r2SCAN ΔSCF run on 2H-WS2 in P63/mmc, complex of the sulfur vacancy and substitutional tantalum on the tungsten site (VS–TaW), 2H polytype, at the measured lattice, charge -1, atom: S with 2 W at 2.38 Å and 1 Ta at 2.41 Å, 2.4 Å from the defect (remark: such values missed their lab check, which had only other elements) finished: core-level S 2p binding-energy shift (relative to the perfect crystal) = -0.82 eV, initial-state part of the S 2p shift (relative to the perfect crystal) = -0.86 eV, final-state (screening) part of the S 2p shift (relative to the perfect crystal) = 0.04 eV
PBEsol ΔSCF on r2SCAN geometries run on 4H-SiC, complex of substitutional sulfur on the carbon site and substitutional boron on the carbon site (SC–BC), 4H polytype, charge -1, on the C site with 4 Si at 1.88 to 1.90 Å and the C site with 4 Si at 1.89 Å, atom: S with 4 Si at 2.14 to 2.46 Å, part of the defect (remark: such values missed their lab check, which had only other elements) finished: core-level S 2p binding-energy shift (relative to S on C's site at charge +2) = -1.83 eV
HSE06 ΔSCF on HSE06+D3(BJ) geometries run on amorphous Al2O3 on single-layer MoS2, S atom (bonded to 3 Mo at 2.35 to 2.36 Å; 3.1 Å from the defect's centre; 1.5 Å into the monolayer MoS2 from the other interface) at an S vacancy (charge +1; spin moment 1 μB; 1.6 Å into the monolayer MoS2 from the interface) in a stack (remark: atoms' shifts narrowly missed their lab check; one small model of the interface; the mean of any spin-split line; includes a move of the unpaired electrons, which photoemission may not show) finished: core-level S 2p binding-energy shift (relative to the same atom without the defect) = 0.35 eV
HSE06 ΔSCF on r2SCAN geometries run on m-HfO2, complex of substitutional yttrium on the hafnium site and substitutional sulfur on the oxygen site (YHf–SO), charge -1, on the O site with 3 Hf at 2.04 to 2.14 Å, atom: S with 4 Hf at 2.38 to 3.17 Å, 8 O at 2.66 to 2.99 Å and 1 Y at 2.67 Å, part of the defect (remark: such values missed their lab check, which had only other elements) finished: core-level S 2p binding-energy shift (relative to S on O's site at charge 0) = -0.34 eV
HSE06 ΔSCF on r2SCAN geometries run on cubic diamond (C), complex of substitutional sulfur and substitutional magnesium (SC–MgC), charge 0, atom: S with 3 C at 1.74 Å and 1 Mg at 2.15 Å, part of the defect (remark: such values missed their lab check, which had only other elements; one k-point can split like atoms by about 0.3 eV) finished: core-level S 2p binding-energy shift (relative to S on C's site at charge +2) = -4.71 eV
PBEsol ΔSCF on r2SCAN geometries run on 2H-MoS2 in P63/mmc, complex of hydrogen at an interstitial site and substitutional rhenium on the molybdenum site (H_i–Re_Mo), 2H polytype, at the measured lattice, charge 0, atom: S with 1 H at 1.39 Å, 2 Mo at 2.45 Å and 1 Re at 2.87 Å, 1.4 Å from the defect (remark: such values missed their lab check, which had only other elements) finished: core-level S 2p binding-energy shift (relative to the perfect crystal) = 0.31 eV
HSE06 ΔSCF on r2SCAN geometries run on zinc-blende ZnS in F-43m, Ti on Zn's site, charge +2, atom: S with 1 Ti at 2.29 Å and 3 Zn at 2.46 Å, 2.3 Å from the defect (remark: such values missed their lab check, which had only other elements) finished: core-level S 2p binding-energy shift (relative to the perfect crystal) = 1.22 eV
PBEsol ΔSCF on r2SCAN geometries run on hexagonal GaN, complex of substitutional sulfur on the nitrogen site and substitutional calcium on the gallium site (SN–CaGa), charge 0, atom: S with 3 Ga at 2.23 Å and 1 Ca at 2.53 Å, part of the defect (remark: such values missed their lab check, which had only other elements) finished: core-level S 2p binding-energy shift (relative to S on N's site at charge +1) = -0.75 eV